{"compound": "orthorhombic CsHgI3", "space_group": "Pmma, No. 51", "method": "G0W0 with spin-orbit coupling", "theoretical band gap [eV]": 3.0}
{"compound": "cubic Cr2Ta", "space_group": "Fd-3m, No. 227", "method": "r2SCAN+rVV10", "theoretical band gap [eV]": 0.0}
{"compound": "monoclinic O8P2Sn3", "space_group": "P21/c, No. 14", "method": "HSE", "theoretical band gap [eV]": 4.3}
{"compound": "trigonal ordered Ge0.75Si0.25O2", "space_group": "P3221, No. 154", "method": "r²SCAN", "theoretical band gap [eV]": 4.6}
{"compound": "tetragonal GeTe4Zn2", "space_group": "I-42m, No. 121", "method": "r2SCAN+rVV10", "theoretical band gap [eV]": 0.7}
{"compound": "trigonal Mg3S2Se", "space_group": "P-3m1, No. 164", "method": "HSE", "theoretical band gap [eV]": 3.0}
{"compound": "rhombohedral AlAsSZn", "space_group": "R3m, No. 160", "method": "HSE", "theoretical band gap [eV]": 2.3}
{"compound": "cubic Cu4HgSc", "space_group": "F-43m, No. 216", "method": "GGA-PBEsol", "theoretical band gap [eV]": 0.0}
{"compound": "Cu2BeSiTe4", "space_group": "I-4", "method": "DD-RSH-CAM with spin-orbit coupling", "theoretical band gap [eV]": 1.3}
{"compound": "triclinic CdCu2Ga2S8Zn3", "space_group": "P1, No. 1", "method": "HSE", "theoretical band gap [eV]": 2.5}
{"compound": "orthorhombic Ca2O3Zn", "space_group": "Cmc21, No. 36", "method": "HSE", "theoretical band gap [eV]": 4.1}
{"compound": "tetragonal Bi2BrClO2", "space_group": "P4/nmm, No. 129", "method": "DD-r2SCANH with spin-orbit coupling", "theoretical band gap [eV]": 3.3}